DFT results

We ran DFT-HSE06 on Cu$_{2}$SeS in P$\bar{4}$m2, tetragonal and found that its calculated band gap is 0.0 eV.
When Na$_{2}$Cu(SeO$_{4}$)$_{2}$ in P$\bar{1}$, triclinic is calculated with DFT-HSE06, the calculated band gap is 4.2 eV.
We ran DFT-HSE06 on Rb2Cd2USe4 in C2/m and found that its calculated band gap is 0.0 eV.
We ran DFT-HSE06 on Na2Li2SeS in P4mm and found that its calculated band gap is 3.7 eV.
When Dy(IO$_{3}$)$_{3}$·2H$_{2}$O in P$\bar{1}$, triclinic is calculated with DFT-HSE06 (remark: 4f levels left out), the calculated band gap is 5.1 eV.
We ran GW (G0W0 from r2SCAN) on MgNiO$_{3}$ in R$\bar{3}$, rhombohedral and found that its calculated band gap is 2.5 eV.
When Cs2Cu2NbTe4 in C222 is calculated with r2SCAN+rVV10, the calculated band gap is 0.0 eV.
We ran r2SCAN+rVV10 on Rb$_{3}$Bi$_{2}$InS$_{6}$ in C2/m, monoclinic and found that its calculated band gap is 2.0 eV.
When OsTc$_{2}$O$_{8}$ in P$\bar{3}$m1, trigonal is calculated with DFT-HSE06, the calculated band gap is 0.6 eV.
When Sr2InSn2 in C2/m is calculated with DFT-HSE06, the calculated band gap is 0.0 eV.
We ran DFT-r2SCAN on GdAg2O4 in C2/c and found that its calculated band gap is 0.5 eV.
When Ag$_{2}$UW$_{2}$O$_{10}$ in Pnma, orthorhombic is calculated with DFT-HSE06, the calculated band gap is 2.7 eV.
We ran DFT-HSE06 on CaBiF$_{5}$ in C2/c, monoclinic and found that its calculated band gap is 5.2 eV.
When LaScSn$_{6}$ in P4/mmm, tetragonal is calculated with DFT-r2SCAN, the calculated band gap is 0.0 eV.
When SrCdBi$_{2}$ in I4/mmm, tetragonal is calculated with r2SCAN+rVV10, the calculated band gap is 0.0 eV.
When BaCu$_{2}$F$_{8}$ in P$\bar{1}$, triclinic is calculated with DFT-r2SCAN, the calculated band gap is 1.0 eV.